With r²SCAN, we obtain for Sb_i migration in cubic cobalt disilicide (No. 225) a Q_Bader(Sb), lowest-energy state of -0.47 e, a local magnetic moment on Sb in the most stable configuration of 0 μB, a defect relaxation volume in the ground state of 24.2 Å3, a d_min(Sb-Co) in the lowest-energy configuration of 2.50 Å and a d_min(Sb-Si) in the lowest-energy configuration of 2.59 Å.
Calculations on a gallium–antimony divacancy (VGa–VSb) in zinc-blende gallium antimonide (defect charge of 0) with r²SCAN yield an average Bader charge of 3 Sb atoms 3.0 Å from the defect center of -0.20 e, an average Bader charge of 2 Ga atoms 3.8 Å from the defect center of 0.30 e, a Bader charge on a single Ga atom at 3.9 Å from the defect centre of 0.31 e, an average Bader charge of 6 Ga atoms 4.5 Å from the defect center of 0.29 e, an average Bader charge of 3 Ga atoms 5.3 Å from the defect center of 0.29 e and an average Bader charge of 2 Sb atoms 5.5 Å from the defect center of -0.33 e.